Computed values

With DFT (PBEsol), we obtain for La2NiTi3O10 in I-4m2 (+3% biaxial strain in the (110) plane, other dimensions held) an average nearest-neighbor distance of 1.997 Å, a shortest bond length from O to its first coordination sphere of 1.834 Å and a first-shell O bond distance (max.) of 1.987 Å.
With DFT (PBEsol), we obtain for Zn3Te2S in Cmc21, orthorhombic an E_form of -0.5 eV/atom.
With DFT (PBE), we obtain for V2N in P-3m1, trigonal a volume per atom of 11 Å^3/atom.
With PET-OMat-S (machine-learned potential), we obtain for CrNbCN in R3m, rhombohedral a bulk modulus K of 257 GPa.